With r2SCAN, we obtain for sulvanite-type copper tantalum telluride a crystallographic density Dx of 6.91 g/cm^3, an energy above the convex hull of competing phases of -92 meV/atom and a cohesive energy (E_coh) of 3.91 eV atom⁻¹.
Measurements on YB2 (P6/mmm) find a density of 5.07 g/cm³ (AlB2 type, X-ray density). With r2SCAN+rVV10, we obtain for AlB2-type yttrium diboride a crystallographic density Dx of 5.06 g/cm^3, an energy above the convex hull of competing phases of -20 meV/atom, a cohesive energy (E_coh) of 6.30 eV atom⁻¹ and a N(EF) of 0.29 per eV per atom.
Calculations on Al3Li3K6Sb2As4 (C222, no. 21) with r2SCAN+rVV10 yield a crystallographic density Dx of 3.19 g/cm^3, an energy above the convex hull of competing phases of 55 meV/atom and a cohesive energy (E_coh) of 2.89 eV atom⁻¹.
With r2SCAN, we obtain for Nb3Co2NiSi3 (Pnma) a crystallographic density Dx of 7.51 g/cm^3, an energy above the convex hull of competing phases of 5 meV/atom, a cohesive energy (E_coh) of 5.97 eV atom⁻¹ and a N(EF) of 0.53 per eV per atom.
With r2SCAN, we obtain for Al4Ru4Fe4Nb3Ta (P-43m, no. 215) a crystallographic density Dx of 9.05 g/cm^3, an energy above the convex hull of competing phases of 39 meV/atom and a cohesive energy (E_coh) of 5.82 eV atom⁻¹.
Calculations on TaAg3F8 (P1, no. 1) with r2SCAN+rVV10 yield a crystallographic density Dx of 7.01 g/cm^3, an energy above the convex hull of competing phases of -28 meV/atom and a cohesive energy (E_coh) of 4.45 eV atom⁻¹.
With r2SCAN, we obtain for BeY2S4 (Pnma, no. 62) a crystallographic density Dx of 3.29 g/cm^3, an energy above the convex hull of competing phases of 37 meV/atom and a cohesive energy (E_coh) of 5.44 eV atom⁻¹.
With r2SCAN, we obtain for Bi11CmO12(SO3)6 (P1, no. 1) a crystallographic density Dx of 7.89 g/cm^3, an energy above the convex hull of competing phases of 92 meV/atom and a cohesive energy (E_coh) of 4.19 eV atom⁻¹.
Calculations on MgGa2Al2O7 (P21/m) with r2SCAN yield a crystallographic density Dx of 4.53 g/cm^3, an energy above the convex hull of competing phases of 90 meV/atom and a cohesive energy (E_coh) of 5.56 eV atom⁻¹.
With HSE06, we obtain for Mn12AgSe12At (R3, no. 146) a crystallographic density Dx of 4.62 g/cm^3 and an energy above the convex hull of competing phases of 31 meV/atom.
With r2SCAN+rVV10, we obtain for CuAu-I ordered In0.5Ga0.5As a crystallographic density Dx of 5.50 g/cm^3, an energy above the convex hull of competing phases of 23 meV/atom and a cohesive energy (E_coh) of 3.33 eV atom⁻¹.
Calculations on Ti3Pb2O8 (C2/m, no. 12) with r2SCAN yield a crystallographic density Dx of 6.31 g/cm^3, an energy above the convex hull of competing phases of 26 meV/atom and a cohesive energy (E_coh) of 5.96 eV atom⁻¹.
Calculations on Sc2Te2Se (Immm) with r2SCAN yield a crystallographic density Dx of 5.01 g/cm^3, an energy above the convex hull of competing phases of 50 meV/atom and a cohesive energy (E_coh) of 4.59 eV atom⁻¹.
Calculations on Li2In5As3Te4 (Cmc21) with r2SCAN+rVV10 yield a crystallographic density Dx of 5.15 g/cm^3, an energy above the convex hull of competing phases of 13 meV/atom and a cohesive energy (E_coh) of 3.12 eV atom⁻¹.
Calculations on Sn2InIr6B3 (P-62m, no. 189) with r2SCAN yield a crystallographic density Dx of 14.22 g/cm^3, an energy above the convex hull of competing phases of 18 meV/atom, a cohesive energy (E_coh) of 6.10 eV atom⁻¹ and a N(EF) of 0.30 per eV per atom.
With r2SCAN+rVV10, we obtain for InBiLu2S6 (C2/m, no. 12) a crystallographic density Dx of 5.70 g/cm^3, an energy above the convex hull of competing phases of 82 meV/atom and a cohesive energy (E_coh) of 4.68 eV atom⁻¹.
Experimentally, V2O5 (orthorhombic, Pmmn) has a density of 3.36 g/cm³. Calculations on ζ-divanadium pentoxide with r2SCAN+U yield a crystallographic density Dx of 3.46 g/cm^3 and an energy above the convex hull of competing phases of 30 meV/atom.
With r2SCAN, we obtain for Hf2KN3 (P-3m1, no. 164) a crystallographic density Dx of 8.76 g/cm^3, an energy above the convex hull of competing phases of -135 meV/atom and a cohesive energy (E_coh) of 6.30 eV atom⁻¹.
Calculations on ScZr6TaN8 (Fm-3m) with PBEsol yield a crystallographic density Dx of 7.98 g/cm^3, an energy above the convex hull of competing phases of 47 meV/atom and a N(EF) of 0.33 per eV per atom.
With r2SCAN, we obtain for Au3AgPd4Ni2 (C2/m, no. 12) a crystallographic density Dx of 13.59 g/cm^3, an energy above the convex hull of competing phases of 34 meV/atom, a cohesive energy (E_coh) of 3.94 eV atom⁻¹ and a N(EF) of 0.45 per eV per atom.
With r2SCAN+U, we obtain for Co5Ni18O24 (P-3m1, no. 164) a crystallographic density Dx of 6.59 g/cm^3 and an energy above the convex hull of competing phases of 24 meV/atom.
With r2SCAN+rVV10, we obtain for Ti2O3F2 (Cmmm) a crystallographic density Dx of 3.41 g/cm^3, an energy above the convex hull of competing phases of 22 meV/atom and a cohesive energy (E_coh) of 6.36 eV atom⁻¹.
Calculations on TcO5P (P4/n, no. 85) with r2SCAN yield a crystallographic density Dx of 4.06 g/cm^3, an energy above the convex hull of competing phases of 88 meV/atom and a cohesive energy (E_coh) of 5.27 eV atom⁻¹.
With r2SCAN, we obtain for Lu2CuAl (P4/mmm) a crystallographic density Dx of 8.91 g/cm^3, an energy above the convex hull of competing phases of 25 meV/atom, a cohesive energy (E_coh) of 4.37 eV atom⁻¹ and a N(EF) of 0.52 per eV per atom.